Calculated properties

* triclinic CaGe$_2$O$_5$: DFT (r2SCAN) number of electrons in occupied 4s states per Ge atom 0.6, centroid of the occupied Ge 4s PDOS (E$_{VBM}$ = 0) -7.72 eV, number of electrons in occupied 4p states per Ge atom 1.0, centroid of the occupied Ge 4p PDOS (E$_{VBM}$ = 0) -4.60 eV, number of electrons in occupied 2p states per O atom 5.1, centroid of the occupied O 2p PDOS (E$_{VBM}$ = 0) -2.56 eV
* double perovskite Ca$_3$OsO$_6$: DFT (r2SCAN) number of electrons in occupied 5d states per Os atom 5.0, centroid of the occupied Os 5d PDOS (E$_{VBM}$ = 0) -5.30 eV, number of electrons in occupied 2p states per O atom 5.1, centroid of the occupied O 2p PDOS (E$_{VBM}$ = 0) -3.39 eV
* rhombohedral Y$_3$In$_3$TiTe$_8$ in R-3m: r2SCAN+rVV10 number of electrons in occupied 4d states per Y atom 1.9, number of electrons in occupied 5s states per In atom 1.8, occupied In 5s band center relative to the Fermi level -3.80 eV, number of electrons in occupied 5p states per In atom 1.2, number of electrons in occupied 3d states per Ti atom 2.7, occupied Ti 3d band center relative to the Fermi level -2.25 eV
* YSc3Zn2 in Pmc21: DFT (r2SCAN) number of electrons in occupied 4d states per Y atom 2.5, occupied Y 4d band center relative to the Fermi level -1.42 eV, number of electrons in occupied 3d states per Sc atom 2.0, occupied Sc 3d band center relative to the Fermi level -1.20 eV, number of electrons in occupied 3d states per Zn atom 9.9, occupied Zn 3d band center relative to the Fermi level -7.19 eV
* tetragonal AGGS in I-4: DFT (r2SCAN) number of electrons in occupied 4d states per Ag atom 9.8, centroid of the occupied Ag 4d PDOS (E$_{VBM}$ = 0) -2.61 eV, number of electrons in occupied 4s states per Ga atom 1.0, centroid of the occupied Ga 4s PDOS (E$_{VBM}$ = 0) -7.84 eV, number of electrons in occupied 4p states per Ga atom 1.7, number of electrons in occupied 4s states per Ge atom 1.2
* triclinic MoRe$_2$Te$_4$ in P1: r2SCAN+rVV10 number of electrons in occupied 5p states per Te atom 4.2, centroid of the occupied Te 5p PDOS (E$_{VBM}$ = 0) -3.27 eV
* orthorhombic mercury(II) hydroxide fluoride in P2$_1$2$_1$2$_1$: DFT (r2SCAN) number of electrons in occupied 2p states per F atom 5.7, centroid of the occupied F 2p PDOS (E$_{VBM}$ = 0) -2.50 eV
* orthorhombic Co$_2$RhSn$_3$ in Cmmm: DFT (r2SCAN) number of electrons in occupied 3d states per Co atom 7.9, occupied Co 3d band center relative to the Fermi level -1.96 eV, number of electrons in occupied 4d states per Rh atom 8.5, occupied Rh 4d band center relative to the Fermi level -2.96 eV, number of electrons in occupied 5s states per Sn atom 1.4, occupied Sn 5s band center relative to the Fermi level -7.98 eV
* Ag3ZnGa3 in P63/m: DFT (r2SCAN) number of electrons in occupied 4p states per Ga atom 2.3, occupied Ga 4p band center relative to the Fermi level -4.31 eV
* tetragonal ordered Zr$_{0.5}$Ti$_{0.5}$In$_{0.5}$Al$_{0.5}$ in P4mm: DFT (r2SCAN) number of electrons in occupied 5p states per In atom 2.4, occupied In 5p band center relative to the Fermi level -2.96 eV, number of electrons in occupied 3p states per Al atom 2.3, occupied Al 3p band center relative to the Fermi level -2.75 eV
* tetragonal Sc$_5$Ru$_3$ in P4/mmm: DFT (r2SCAN) number of electrons in occupied 3d states per Sc atom 1.8, occupied Sc 3d band center relative to the Fermi level -1.81 eV, number of electrons in occupied 4d states per Ru atom 7.5, occupied Ru 4d band center relative to the Fermi level -2.10 eV
* monoclinic Sr$_3$B$_2$S$_6$ in C2/m: DFT (r2SCAN) number of electrons in occupied 2p states per B atom 2.3, number of electrons in occupied 3p states per S atom 4.9, centroid of the occupied S 3p PDOS (E$_{VBM}$ = 0) -2.37 eV